| formula | symmetry | theory | result |
|---|---|---|---|
| LaInI4 | C2/m | r2SCAN+rVV10 | net spin moment 0.0 μB/atom |
| SrGa2AsH2 | P1 | G0W0 with spin-orbit coupling | calculated energy band gap 1.4 eV |
| NaIOF2 | Cmcm | r²SCAN | mean atomic volume 18 Å³ per atom |
| Na3PO4 | I-42m | r²SCAN | electronic contribution to the dielectric constant 2.19 |
| Sm3AgSnS7 | P63 | r2SCAN, for one domain at 0 K | abs(d33) 70.2 pC/N |
| BaBC7 | P-6m2 | r²SCAN | calculated energy band gap 0.0 eV |
| Na2TiMo3O12 | R3 | r²SCAN | ρ 4.26 g/cm³; energy relative to competing phases 61 meV/atom; cohesive energy (E_coh) 5.51 eV/atom |
| LuScNi3B6 | Amm2 | r²SCAN | bulk modulus 210 GPa |